With r²SCAN + a Boltzmann size-effect model, we obtain for CrB-type NiB ((111) surface orientation, [1-10] transport direction, no grain boundaries, purely diffuse surface scattering) (remark: not checked against measurements; its bulk resistivity comes from a calculation that missed its lab check) a square-wire resistivity at 295 K (5 nm wide) of 37.2 μΩ cm, a square-wire resistivity at 295 K (10 nm wide) of 23.0 μΩ cm and a square-wire resistivity at 295 K (20 nm wide) of 16.1 μΩ cm.
With PBEsol + a Boltzmann size-effect model, we obtain for D022 HfAl3 (Strukturbericht D0_22, monocrystalline, zero surface specularity, mean over crystallographic orientations) (remark: not checked against measurements; its bulk resistivity comes from a calculation that missed its lab check) a square-wire resistivity at 295 K (5 nm wide) of 38.9 μΩ cm, a square-wire resistivity at 295 K (10 nm wide) of 24.2 μΩ cm, a square-wire resistivity at 295 K (20 nm wide) of 16.8 μΩ cm and a square-wire resistivity at 295 K (50 nm wide) of 12.4 μΩ cm.
Calculations on PdY (Cmcm) ((111) surface orientation, [1-10] transport direction, no grain boundaries, purely diffuse surface scattering) with r²SCAN + a Boltzmann size-effect model (remark: not checked against measurements; its bulk resistivity comes from a calculation that missed its lab check) yield a square-wire resistivity at 295 K (5 nm wide) of 82.9 μΩ cm, a square-wire resistivity at 295 K (10 nm wide) of 53.4 μΩ cm and a square-wire resistivity at 295 K (20 nm wide) of 38.8 μΩ cm.
Calculations on PtCu3 (Pm-3m) ((001) top surface, current in that plane and perpendicular to [100], single crystal with fully diffuse surfaces) with r²SCAN + a Boltzmann size-effect model (remark: not checked against measurements; its bulk resistivity comes from a calculation that missed its lab check) yield a square-wire resistivity at 295 K (5 nm wide) of 17.1 μΩ cm, a square-wire resistivity at 295 K (10 nm wide) of 10.4 μΩ cm and a square-wire resistivity at 295 K (20 nm wide) of 6.83 μΩ cm.
Calculations on h-RuHfP ((11-20) single crystal, in-plane transport perpendicular to [0001], fully diffuse surface scattering (p = 0)) with PBEsol + a Boltzmann size-effect model (remark: not checked against measurements; its bulk resistivity comes from a calculation that missed its lab check; the lattice has imaginary phonons at 295 K in one or more functionals; the mean free path is too short for Boltzmann transport to be reliable) yield a square-wire resistivity at 295 K (5 nm wide) of 502 μΩ cm, a square-wire resistivity at 295 K (10 nm wide) of 461 μΩ cm and a square-wire resistivity at 295 K (20 nm wide) of 442 μΩ cm.
Calculations on L12 Rh3Ta (Pm-3m) ((110) single crystal, in-plane transport perpendicular to [001], fully diffuse surface scattering (p = 0)) with r²SCAN + a Boltzmann size-effect model (remark: not checked against measurements; its bulk resistivity comes from a calculation that missed its lab check) yield a square-wire resistivity at 295 K (5 nm wide) of 28.8 μΩ cm, a square-wire resistivity at 295 K (10 nm wide) of 18.6 μΩ cm and a square-wire resistivity at 295 K (20 nm wide) of 13.4 μΩ cm.
Calculations on Pd5MgP (P4/mmm) ((110) surface orientation, [1-10] transport direction, no grain boundaries, purely diffuse surface scattering) with r²SCAN + a Boltzmann size-effect model (remark: not checked against measurements; its bulk resistivity comes from a calculation that missed its lab check) yield a square-wire resistivity at 295 K (5 nm wide) of 54.5 μΩ cm, a square-wire resistivity at 295 K (10 nm wide) of 33.9 μΩ cm and a square-wire resistivity at 295 K (20 nm wide) of 23.0 μΩ cm.
With r²SCAN + a Boltzmann size-effect model, we obtain for Pd3Ca2Ge (R-3m) (Fuchs–Sondheimer p = 0, no grain-boundary scattering, averaged over orientations) (remark: not checked against measurements; its bulk resistivity comes from a calculation that missed its lab check) a square-wire resistivity at 295 K (5 nm wide) of 60.9 μΩ cm, a square-wire resistivity at 295 K (10 nm wide) of 37.7 μΩ cm, a square-wire resistivity at 295 K (20 nm wide) of 25.9 μΩ cm and a square-wire resistivity at 295 K (50 nm wide) of 18.8 μΩ cm.
Calculations on AlPd (P2_13) ((110) single crystal, in-plane transport perpendicular to [001], fully diffuse surface scattering (p = 0)) with r²SCAN + a Boltzmann size-effect model (remark: not checked against measurements; its bulk resistivity comes from a calculation that missed its lab check; leaves out conduction by topological surface states) yield a square-wire resistivity at 295 K (5 nm wide) of 51.5 μΩ cm, a square-wire resistivity at 295 K (10 nm wide) of 32.2 μΩ cm and a square-wire resistivity at 295 K (20 nm wide) of 22.2 μΩ cm.
Calculations on Ga3Ni2 (P-3m1) (Fuchs–Sondheimer p = 0, no grain-boundary scattering, averaged over orientations) with r²SCAN + a Boltzmann size-effect model (remark: not checked against measurements; its bulk resistivity comes from a calculation that missed its lab check) yield a square-wire resistivity at 295 K (5 nm wide) of 35.3 μΩ cm, a square-wire resistivity at 295 K (10 nm wide) of 21.2 μΩ cm, a square-wire resistivity at 295 K (20 nm wide) of 14.0 μΩ cm and a square-wire resistivity at 295 K (50 nm wide) of 9.69 μΩ cm.
Calculations on Al2IrLi (Fm-3m) (Fuchs–Sondheimer p = 0, no grain-boundary scattering, averaged over orientations) with PBEsol + a Boltzmann size-effect model (remark: not checked against measurements; its bulk resistivity comes from a calculation that missed its lab check) yield a square-wire resistivity at 295 K (5 nm wide) of 26.2 μΩ cm, a square-wire resistivity at 295 K (10 nm wide) of 17.8 μΩ cm, a square-wire resistivity at 295 K (20 nm wide) of 13.5 μΩ cm and a square-wire resistivity at 295 K (50 nm wide) of 11.0 μΩ cm.
With r²SCAN + a Boltzmann size-effect model, we obtain for C49 TiSi2 (Cmcm) ((011) top surface, current in that plane and perpendicular to [100], single crystal with fully diffuse surfaces) (remark: not checked against measurements; its bulk resistivity comes from a calculation that missed its lab check) a square-wire resistivity at 295 K (5 nm wide) of 130 μΩ cm, a square-wire resistivity at 295 K (10 nm wide) of 82.7 μΩ cm and a square-wire resistivity at 295 K (20 nm wide) of 58.5 μΩ cm.